Simulation summary

Formula & Case & Method & Remark & Trap energy E$_{T}$ − E$_{V}$ for the 0/-2 transition, with respect to the a-Al$_{2}$O$_{3}$ valence band [eV] & Thermodynamic transition level (0/-2), energy below the conduction band minimum of amorphous Al$_{2}$O$_{3}$ [eV] & Trap energy E$_{T}$ − E$_{V}$ for the 0/-2 transition, with respect to the a-SiO$_{2}$ valence band [eV] & Thermodynamic transition level (0/-2), energy below the conduction band minimum of amorphous SiO$_{2}$ [eV] \\
\hline
missing O atom near the interface of amorphous Al$_{2}$O$_{3}$ with amorphous SiO$_{2}$ & site in the amorphous Al$_{2}$O$_{3}$ film, 2.1 Å off interface 2, CN = 3 (Al) & HSE06 hybrid DFT & one site in one model; the glass itself may hold the carrier; this method missed its lab check & 5.16 & 0.28 & 5.65 & 1.83 \\